First-principles data

When a (010)-oriented ordered CdS0.6Se0.2Te0.2 surface (space group Imm2, no. 44) (4.3 Å thick film) is calculated with DFT (LDA), the E_vac − E_CBM is 3.97 eV.
We ran r2SCAN+SOC on a (100)-oriented BaAg2Bi2 surface (space group P4/nmm, no. 129) (4.9 Å thick film) and found that its E_vac − E_CBM is 3.33 eV.
When the (110) surface of CdZnS2 (space group Pmc21) (6.8 Å film) is calculated with DFT (r2SCAN), the E_vac − E_CBM is 3.83 eV.
We ran DFT (PBEsol) on a (100)-oriented Mg2ZnO3 surface (space group Cmc2_1, no. 36) (14.7 Å thick film) and found that its E_vac − E_CBM is 3.00 eV.
When a (001) slab of potassium hexafluoroarsenate(V) (space group C2/m, no. 12) (16.8 Å thick film) is calculated with hybrid DFT (HSE06), the E_vac − E_CBM is 2.96 eV.
We ran hybrid DFT (HSE06) on a (010)-oriented ordered Cd0.75Zn0.25S0.75Se0.25 surface (space group Cm, no. 8) (10.2 Å thick film) and found that its E_vac − E_CBM is 3.83 eV.
We ran DFT (PBEsol) on a (100)-oriented Rb3AuSn4 surface (space group Pmmn, no. 59) (17.7 Å thick film) and found that its E_vac − E_CBM is 2.95 eV.
In the lab, HfO2 (phase not stated) shows an electron affinity of 2.7 eV. When a (100)-oriented hafnium dioxide surface (space group C2/m, no. 12) (7.7 Å thick film) is calculated with DFT (PBEsol), the E_vac − E_CBM is 3.00 eV.
When a (010)-oriented dipotassium ditungstate surface (space group P2_1/c, no. 14) (6.9 Å thick film) is calculated with DFT (r2SCAN), the E_vac − E_CBM is 3.11 eV.
We ran HSE12s+SOC on a (11-20)-oriented FrKCl2 surface (space group R-3m, no. 166) (4.7 Å thick film) and found that its E_vac − E_CBM is 1.25 eV.
When a 2D slab of gallium sesquiselenide (space group C2/m, no. 12) (layer count 1) is calculated with rVV10, the E_vac − E_CBM is 4.38 eV.
When a (100)-oriented Ba2SrGe6 surface (space group Immm, no. 71) (4.7 Å thick film) is calculated with DFT (r2SCAN), the E_vac − E_CBM is 2.11 eV.
We ran hybrid DFT (HSE06) on a (100)-oriented Pb3Sn2SeTe4 surface (space group Imm2, no. 44) (4.5 Å thick film) and found that its E_vac − E_CBM is 3.42 eV.
We ran TASK on a (100)-oriented MgNb2S4 surface (space group Pnnm, no. 58) (14.3 Å thick film) and found that its E_vac − E_CBM is 4.16 eV.
We ran PBEsol+D3(BJ) on the (100) surface of Mg2C3 (space group Pnnm) (13.2 Å film) and found that its E_vac − E_CBM is 3.58 eV.
We ran hybrid DFT (HSE06) on a (100)-oriented YNbIr2Sb2 surface (space group Pmn2_1, no. 31) (8.9 Å thick film) and found that its E_vac − E_CBM is 3.82 eV.